* SrMgPd2 (R-3m): GGA-PBEsol θ$_D$ from elastic constants 244.2 K
* orthorhombic In$_2$Mg$_5$Sr(010) surface (Immm, orthorhombic), 8.7 Å film: HSE06 hybrid DFT (remark: doubtful: it includes the strain energy of another functional's geometry) γ$_{surf}$ 0.62 J m⁻²
* orthorhombic ordered Ba$_{0.75}$Ca$_{0.25}$S (Cmmm, orthorhombic): DD-RSH-CAM calculated band gap E$_g$ 3.67 eV
* rhombohedral Al$_3$Ga$_3$InSb$_7$ (R3m, rhombohedral), selenium at the antimony position (Se$_{Sb}$) (site 6 of 7), 1 in 28: r2SCAN meta-GGA a-axis length 4.405 angstrom, c 74.95 angstrom, average distance from the dopant site to its 4 nearest neighbors 2.644 angstrom, change in cell volume per atom -0.031 %
* Rb2MoWBr12 (R-3m): HSEsol calculated band gap E$_g$ 0.57 eV
* Al4ZrTiO10 (Amm2), neutral O vacancy (next to 2 Al and 2 Zr), 48-atom cell: HSE06 hybrid DFT calculated widest DOS gap near the Fermi level E$_F$ 2.911 eV, calculated gap between the highest occupied and lowest unoccupied levels 2.053 eV
* hexagonal NbCaB$_4$(11$\bar{2}$0) surface (P6/mmm, hexagonal), 7.7 Å film: r2SCAN meta-GGA D(E) averaged from about 0.2 eV below to about 0.2 eV above E$_F$ 0.360 states/eV per atom
* tetragonal Ga$_5$YLa$_4$(110) surface (P4/mmm, tetragonal), 5.2 Å film: AM05 calculated band gap E$_g$ 0.00 eV
* HfTi4C5 (C2/m), (100) surface, 8.9 Å film: rev-vdW-DF2 D(E) averaged from about 0.2 eV below to about 0.2 eV above E$_F$ 0.540 states/eV per atom
* hexagonal RuY$_3$Ba(10$\bar{1}$0) surface (P6$_3$/mmc, hexagonal), 20.2 Å film: r2SCAN meta-GGA γ$_{surf}$ 0.58 J m⁻²
* Sr2LaFe3O9 (P-3m1): r2SCAN meta-GGA formation enthalpy -2.48 eV per atom
* cubic CuMoTi$_2$ (Fm$\bar{3}$m, cubic): GGA-PBEsol K$_0$ 170 GPa
* rhombohedral CrRbSe$_2$(11$\bar{2}$0) surface (R3m, rhombohedral), 7.6 Å film: BLYP (remark: doubtful: it includes the strain energy of another functional's geometry) γ$_{surf}$ 0.21 J m⁻²
* PtCu4 (I4/m), (001) surface, 3.7 Å film: r2SCAN meta-GGA electron work function 4.94 eV
* trigonal Zr$_2$O (P312, trigonal), neutral zirconium monovacancy (V$_{Zr}$) (site 1 of 2), 36-atom cell, Zr-rich: vdW-DF3-opt1 (remark: doubtful: it includes the strain energy of another functional's geometry) defect formation energy 2.63 eV
* Zr2SSe2Te (Cm), sheet, 1 layer: rev-vdW-DF2 calculated band gap E$_g$ 0.00 eV
* Au3In4Sn2 (I-4m2), (100) surface, 7.0 Å film: GGA-PBEsol (remark: doubtful: the cell's symmetry or starting geometry may have kept it from a lower structure) electron work function 4.31 eV
* monoclinic Cu$_3$O$_2$F$_2$(010) surface (P2$_1$/c, monoclinic), 6.0 Å film: GGA-PBEsol (remark: doubtful) electron work function 5.61 eV
* tetragonal Rh$_5$AgSe$_8$ (I$\bar{4}$m2, tetragonal), neutral rhodium monovacancy (V$_{Rh}$) (4-fold site), 28-atom cell: r²SCAN+SOC D(E) averaged from about 0.4 eV below to about 0.4 eV above E$_F$ 0.534 states/eV per atom
* tetragonal AlPd$_2$Y$_2$(101) surface (P4/mbm, tetragonal), 11.7 Å film: HSE06 hybrid DFT calculated band gap E$_g$ 0.00 eV
* tetragonal ZnCoBa$_2$N (P4/mmm, tetragonal): PBEsol+DMFT long-time d-shell moment in the paramagnet (maximum over sites) 0.647 Bohr magnetons, largest instantaneous d-electron local moment 1.642 Bohr magnetons
* 2H-AlCuO$_2$(10$\bar{1}$0) surface (P6$_3$/mmc, hexagonal), 4.9 Å film: HSE06 hybrid DFT mean nearest-neighbor separation 1.833 angstrom, slab thickness between the outermost nuclei 4.224 angstrom, minimum atomic pair distance r$_{min}$ 1.801 angstrom
* hexagonal ordered W$_{0.75}$Mo$_{0.25}$S$_{1.5}$Se$_{0.5}$ (P$\bar{6}$m2, hexagonal), neutral tungsten monovacancy (V$_{W}$) (next to 3 S and 3 Se), 36-atom cell: DFT-LDA maximum spin magnetic moment on a single atom 0.000 Bohr magnetons
* tetragonal CoLaSb$_2$ (P4/nmm, tetragonal): GGA-PBEsol D(E) averaged from about 0.2 eV below to about 0.2 eV above E$_F$ 0.596 states/eV per atom, spin polarization near the Fermi level 13.34 %, maximum spin magnetic moment on a single atom 0.818 Bohr magnetons